Calculated properties

Q: What does r2SCAN give for hexagonal Y3Mg3IrZn2 in P-62m?
A: The field gradient Vzz (Zn) is -2.23 ×10²¹ V/m², the field gradient's asymmetry (Zn) is 0.00, the quadrupole coupling size (Zn) is 6.57 MHz and the highest NQR line (Zn) is 1.97 MHz.

Task: estimate the r²SCAN+rVV10 result for monoclinic KBiGeS4 in P21/c.
Answer: nearest neighbours (Ge–S) 2.19 Å, nearest neighbours (Bi–S) 2.74 Å and nearest neighbours (K–S) 3.18 Å

Q: What does r²SCAN+rVV10 give for monoclinic Cs2BaSn2Se4 in C2/m?
A: The electron density of states mass is 0.57 m_e, the effective density of conduction states at 300 K is 1.1e+19 per cm³, the distance to the next conduction band is 1.02 eV, the hole mass is 0.66 m_e, the hole density of states mass is 3.0 m_e and the effective density of valence states at 300 K is 1.3e+20 per cm³.

Task: estimate the r²SCAN+rVV10 shifted to the HSE06 gap result for monoclinic C11H20Cl2GeN2 in Cc.
Answer: onset of direct absorption at 1 per μm 4.55 eV, calculated onset above band gap 0.01 eV, onset of direct absorption at 10 per μm 4.65 eV, direct absorption at 589 nm 0.00 per μm and efficiency of an ideal solar cell 0.5 μm thick by direct absorption 0.0 %

Q: What does HSE06 give for rhombohedral Ni2S3 in R-3?
A: The calculated least direct gap is 0.46 eV.

Q: What does r2SCAN give for orthorhombic Y4PtS3 in Cmmm?
A: The electrons per atom (filled shells, Y 4d) is 2.1, the electrons per atom (filled shells, Pt 5d) is 9.0, the band centre from the Fermi level (filled shells, Pt 5d) is -3.68 eV, the electrons per atom (filled shells, S 3p) is 4.7 and the band centre from the Fermi level (filled shells, S 3p) is -5.07 eV.

Q: What does r²SCAN+rVV10 give for rhombohedral Y8Sn3GeTe4 in R-3m?
A: The reflectance (450 nm) is 35 %, the reflectance (550 nm) is 36 %, the reflectance (633 nm) is 39 % and the reflectance (650 nm) is 39 %.

Task: estimate the r2SCAN result for Y2MnIr3P4 in P-4m2.
Answer: electrons per atom (filled shells, P 3p) 3.6 and band centre from the Fermi level (filled shells, P 3p) -5.18 eV

Q: What does r2SCAN give for monoclinic CsK2InO3 in C2/m?
A: The electrons per atom (filled shells, In 5p) is 0.9, the band centre from the valence band top (filled shells, In 5p) is -1.68 eV, the electrons per atom (filled shells, O 2p) is 5.2 and the band centre from the valence band top (filled shells, O 2p) is -0.76 eV.

Task: estimate the r²SCAN+rVV10 result for monoclinic Ba2CeAcSe4 in P2/m.
Answer: net magnetic moment 0.0 μB/atom

Task: estimate the r2SCAN result for tetragonal Ag2InAl2 in P4/mbm.
Answer: electrons per atom (filled shells, Al 3p) 2.3 and band centre from the Fermi level (filled shells, Al 3p) -3.88 eV

Task: estimate the r2SCAN result for orthorhombic Sc2Sn3 in Fdd2.
Answer: unscreened plasma energy of free electrons 3.16 eV, least unscreened plasma energy over polarisations 2.91 eV, lowest plasmon 14.37 eV, plasmonic quality −ε1/ε2 at 633 nm 0.11, sunlight absorbed by an opaque piece 37 % and daylight through a 10 nm film 18 %

Task: estimate the r2SCAN result for orthorhombic BaAgF4 in Cmcm.
Answer: formation energy -2.7 eV/atom

Q: What does r2SCAN give for trigonal La2Au2SnGe in P3m1?
A: The mean Bader basin volume (La) is 22.6 Å³, the mean Bader basin volume (Au) is 27.6 Å³, the mean Bader basin volume (Sn) is 27.0 Å³ and the mean Bader basin volume (Ge) is 24.2 Å³.

Q: What does r2SCAN give for tetragonal HfTaSb in I4/mmm?
A: The quadrupole coupling size (Ta) is 2205 MHz, the highest NQR line (Ta) is 472 MHz, the field gradient Vzz (Sb) is -0.68 ×10²¹ V/m², the field gradient's asymmetry (Sb) is 0.00, the quadrupole coupling size (Sb) is 8.89 MHz and the highest NQR line (Sb) is 2.67 MHz.

Task: estimate the r2SCAN result for monoclinic La3Ni2Ga4 in C2/m.
Answer: width of hyperbolic range 0.00 eV and mean interband ε2 from 800 to 2500 nm 40